amorphous In-Ga-Zn-O (In:Ga:Zn = 1:1:2), Zn atom (bonded to 4 O; 3.50 Å from the defect) at an O vacancy (charge +2; the missing O was bonded to 3 In and 1 Zn; nearest metals In at 2.1 Å, In at 2.2 Å, Zn at 2.4 Å, In at 2.8 Å and Zn at 3.5 Å) | DFT (r2SCAN) (remark: such values missed their lab check; a learned potential made the glass; includes a lasting rearrangement of the glass) | ⁶⁷Zn NMR quadrupolar coupling parameter C_Q: -27.8 MHz | quadrupolar asymmetry: 0.79
added Cu atom in a-Ru50Ta50, relaxed from the largest voids, mean over sites | PBEsol on r²SCAN geometries (remark: not checked against measurements; a learned potential made the glass) | heat of solution relative to bulk Cu: 0.35 eV | E_sol at the TS of the minimum-barrier hop (vs. bulk Cu): 1.50 eV
gas-phase reaction TiCp2Me2 + H2O → TiCpMe2(OH) + CpH | PBE0-D3(BJ) (remark: not checked against measurements; the barrier from the reactants' complex may be much higher) | single-step enthalpy barrier at 298 K from separated reactants: 87.3 kJ/mol | ΔS‡ (298 K, 1 bar), one step, relative to separated reactants: -136 J/(mol K)
gas-phase reaction BiMe2Br → BiMe2 + Br | a collision-limit estimate on CCSD(T)//PBE0-D3(BJ) (remark: not checked against measurements) | log10 of the upper limit to the high-pressure-limit rate constant (s⁻¹) at 200 °C: -14.1 | log10 of the upper limit to the high-pressure-limit rate constant (s⁻¹) at 300 °C: -8.9 | log10 of the upper limit to the high-pressure-limit rate constant (s⁻¹) at 400 °C: -5.2